Computed values

| formula | space group | case | method | remark | result |
|---|---|---|---|---|---|
| the gas-phase dissociative electron attachment e⁻ + NiF(acac) → Ni(acac) + F⁻ | - | acac: acetylacetonato | ωB97M-V//ωB97X-D3(BJ) | not checked against measurements | thermochemical reaction threshold ΔE(0 K) 1.30 eV |
| Ti2N | P4_2/mnm, No. 136 | vacancy-mediated migration of cobalt, on Ti's site, paired with a vacancy of Ti | RPBE on r2SCAN geometries | not checked against measurements | impurity–vacancy binding energy (positive if attractive) 0.53 eV |
| YRh2Si2 | I4/mmm, No. 139 | r2SCAN structure | r2SCAN + spin-orbit coupling | - | product of bulk resistivity and electron mean free path for current along a, with constant mean free path 19.4 ×10⁻¹⁶ Ω m²; ρ₀λ product along c (constant mean free path approximation) 11.3 ×10⁻¹⁶ Ω m²; ratio λ/⟨σ⟩ of mean free path to direction-averaged conductivity (constant λ) 15.7 ×10⁻¹⁶ Ω m² |
| reaction Mo((CH3)3CN)2(HN(CH3)2)(NH)* → Mo((CH3)3CN)2(NH)* + HN(CH3)2* on Mo/N-terminated β-Mo2N(001) | - | - | r2SCAN+rVV10//rev-vdW-DF2 | the same calculation in rev-vdW-DF2 missed its lab check | intrinsic activation energy of the surface step, from the adsorbed reactant 0.26 eV |
| c-BN | - | Sb_B defect, in the growth that favours it most, with chemical potentials relative to the elements of 0 eV for Sb and -1.6 eV for B | r2SCAN with HSE06 band edges | not converged with the cell's size; not checked against measurements | E_f(q = +1, EF = E_VBM) 10.37 eV; E_f(q = 0, EF = E_VBM) 15.14 eV |
| Ni at the Σ19 (116)[1-10] symmetric tilt grain boundary in bcc Mo | - | one solute atom per 0.61 nm² | RPBE | only its sign in r2SCAN was checked against measurements | change in Griffith work of interfacial separation per solute atom (Rice-Wang, negative if embrittling), solute kept at the site where cleavage finds it -0.05 eV |
| bilayer of H-MoSTe (S-Mo-Te from the bottom) on WSe2 in AbA BcB stacking | - | sites lettered from the bottom, anions in capitals, strained to a common lattice | HSE06 on r2SCAN+rVV10 geometries | not checked against measurements | calculated band gap Eg 0.80 eV |
| InP (F-43m) with S replacing 1.56% of the P atoms (3.1×10²⁰ cm⁻³) | - | periodic array of neutral dopants, at the undoped r2SCAN+rVV10 lattice, no spin-orbit coupling | LAK on r2SCAN geometries | the same calculation in HSE06 missed its lab check; the sampled k-points may miss some valleys | shift of the absorption edge to higher energy in the dopant-free host with the same number of extra electrons in jellium 0.806 eV; m*e,opt of the undoped host at matched carrier density with jellium compensation 0.280 m_e; unscreened plasma frequency of the undoped host with the same number of electrons in a jellium background 1.23 eV |
| gas-phase reaction Si(CH3)3(OCH3) + cyclo[NHSiH2NHSiH2] → Si(CH3)3(cyclo[NSiH2NHSiH2]) + CH3OH | - | second reactant: a molecular model of a silazane ring of two Si; surface modeled: silicon nitride | transition-state theory with Eckart tunneling on PBE0-D3(BJ)//ωB97X-D3(BJ) | not checked against measurements; a structure keeps a stray imaginary mode | log10 k at 100 °C (high-pressure limit, k in cm³ molecule⁻¹ s⁻¹) -34.9; log10 k at 200 °C (high-pressure limit, k in cm³ molecule⁻¹ s⁻¹) -30.9; log10 k at 300 °C (high-pressure limit, k in cm³ molecule⁻¹ s⁻¹) -28.2; log10 k at 400 °C (high-pressure limit, k in cm³ molecule⁻¹ s⁻¹) -26.3 |
| amorphous SiO2 with 4.1×10¹⁴ OH/cm² | - | reaction O-H* + Hf(OiPr)4 → O-Hf(OiPr)3* + iPrOH (Hf(OiPr)4 = tetraisopropoxohafnium) at a full inhibitor layer of bis(dimethylamino)dimethylsilane (bound by SiMe2(NMe2)2 + H* → SiC4H12N* + C2H7N; 2.1 per nm²), less one molecule per cell,, 1.45 nm² cell, gas at 10 Pa | transition-state theory on rev-vdW-DF2//r2SCAN+rVV10 | not checked against measurements; an unconfirmed saddle; one patch of a glass that a learned potential made; the reference layer relaxed to a lower form; the slab has a lower form; with estimated vibrations | log10 of the back-reaction rate constant in s⁻¹ at 250 °C 6.3; base-10 logarithm of the reactive sticking coefficient, 250 °C -1.4 |
| clean Si(111)-2×2 with adatoms | - | band of the antisymmetric B-H stretch of BH3 bonded to Si (2 modes per cell) at the reacting site after the step B2H6(g) → BH3* + BH3(g) (at an adatom and the nearest rest atom (bare Si and bare Si)), 1.5 nm² cell | GGA-PBEsol | not checked against measurements; the product may have lower forms; rough, from few k-points | total in-plane IR intensity per cell (both components added) 490 km/mol |
| HfO2(-111) (monoclinic, fluorinated, F coverage 18.3 nm⁻²) | - | C atom (bonded to O and 2 C; one of 2 alike) of intact adsorbed hexafluoroacetylacetone (enol), coverage 0.76 per nm² | HSE06 ΔSCF on r2SCAN+rVV10 geometries | not checked against measurements; the surface is metastable, as it has a lower form; a bond of the surface opens | relative C 1s binding energy (zero at C bonded to O and 2 C in Hhfac vapour, 1.31, 1.36 and 1.52 Å from the neighbouring heavy atoms) 0.16 eV |